{"compound": "MgSi2O5", "space_group": "Cmcm, No. 63", "system": "at the lattice parameters of MgTi2O5", "method": "DD-RSH-CAM+SOC", "calculated minimum direct band gap [eV]": 6.471}
{"compound": "EuOH", "space_group": "R-3m, No. 166", "system": "biaxial ε∥ = -3%, (0001) plane", "method": "r2SCAN", "lowest zone-centre optic mode frequency (negative when imaginary) [cm-1]": 101.6}